DFT results

M-phase (P21/c) HfO₂ (1̄11) film with 6 layers of metal ions and vacuum on both sides, bare, defects per 44 Å²: 2 Dy on Hf and 1 V_O, dopant position: cation layer 1 (surface) / r2SCAN on r2SCAN+rVV10 geometries (remark: the same calculation in r2SCAN+rVV10 missed its lab check) / segregation energy from the film's middle (negative if favorable) -1.174 eV per Dy